Simulation summary

Crystal; Space group; Case; Method; Remark; Result
ScHfCu; P4/nmm; -; PBEsol; -; volume 18.6 Å³ per atom
Nb4InC2P; P-6m2; S substituting for P (S_{P}), 1 in 4; r2SCAN+D3(BJ); -; substitution energy -0.32 eV
Hf4ZrC5; I4/mmm; -; HSE06; -; computed band gap 0.00 eV
Zr3IrNi2Zn3; P-62m; (10-10)-oriented surface, 18.3 Å film; HSE06; -; computed band gap 0.00 eV
BeCN2; I-4m2; -; HSE06; -; computed smallest direct gap 5.612 eV
Ta2W2Ru; I4/mmm; neutral Ru vacancy (V_{Ru}), 25-atom cell; r2SCAN; -; density of states within about 0.4 eV of the Fermi level 0.482 states/eV per atom
ZrTi2MoN2; P2/m; B substituting for N (B_{N}) (next to 4 Ti and 2 Zr), 1 in 8; LDA; doubtful: it includes the strain energy of another functional's geometry; substitution energy 4.60 eV
CsCl-type IrAl; -; Mg substituting for Al (Mg_{Al}), 1 in 16; AM05; doubtful: it includes the strain energy of another functional's geometry; substitution energy 0.43 eV
NbRu4CuAl4; Amm2; -; HSEsol; -; density of states within about 0.4 eV of the Fermi level 0.215 states/eV per atom
CaYPd6; P-6m2; neutral Pd vacancy (V_{Pd}) (site 1 of 2), 24-atom cell; r2SCAN; -; density of states within about 0.4 eV of the Fermi level 0.556 states/eV per atom
TlCrO2Cl2; Pmm2; sheet, 1 layer; r2SCAN+rVV10; -; net moment 0.50 μB per atom
ordered Sr0.5Ca2.5Zn2; P4/mmm; (101)-oriented surface, 10.8 Å film; HSE06; doubtful: it includes the strain energy of another functional's geometry; surface energy 0.70 J/m²
ThNAt; P4/nmm; sheet, 1 layer; r2SCAN+rVV10; -; mean electron mass 0.55 electron masses
Sc2ZrGa2; P4/mbm; (100)-oriented surface, 11.4 Å film; r2SCAN; -; "mean distance to the nearest neighbour 2.787 Å; distance between the film's outermost nuclei 10.27 Å; shortest distance between two atoms 2.644 Å"
Ca2CoPt3Si4; P-4m2; neutral Si vacancy (V_{Si}) (site 2 of 3), 30-atom cell; r2SCAN+rVV10; -; "density of states within about 0.4 eV of the Fermi level 0.457 states/eV per atom; spin polarisation near the Fermi level 3.10 %; largest spin moment on one atom 1.103 μB"
W2MoReS8; Imm2; Ta substituting for W, 1 in 4; rev-vdW-DF2; doubtful: the average over energy may be far from the value at the Fermi level itself, and can even change the other way; density of states within about 0.4 eV of the Fermi level 0.321 states/eV per atom
Sr2MgAg3Bi4; P-4m2; neutral Ag vacancy (V_{Ag}) (4-fold site), 30-atom cell, from the pure elements; PET-OMat-S (machine-learned potential); -; defect formation energy -0.09 eV
V5Cr4; I4/mmm; -; MACE-MPA-0 (machine-learned potential); -; "shear modulus (Hill average) 82.79 GPa; Young's modulus (Hill average) 223.2 GPa; elastic constant C11 417.7 GPa; elastic constant C12 156.8 GPa; elastic constant C13 156.5 GPa; elastic constant C33 428.2 GPa"
La2AlSi; P21/m; (100) surface, 17.5 Å film; r2SCAN; -; work function 3.54 eV
Pd2ZnIn2; P4/mbm; (100)-oriented surface, 6.9 Å film; optPBE-vdW; doubtful: it includes the strain energy of another functional's geometry; surface energy 1.15 J/m²
Pt4CuSe8; R-3m; -; r2SCAN; doubtful: the k-mesh, or the interpolation on it, may be too coarse; density of states within about 0.4 eV of the Fermi level 0.255 states/eV per atom
RhZn2Ga; P21/m; -; PBEsol; -; energy of formation -0.36 eV per atom
Fe3Co2Pt; P-3m1; (10-10)-oriented surface, 3.5 Å film; SevenNet-l3i5 (machine-learned potential); -; surface energy 2.01 J/m²
ordered Hf0.5Ti1.5Ga; Pmc21; -; r2SCAN+SOC; -; density of states within about 0.4 eV of the Fermi level 1.009 states/eV per atom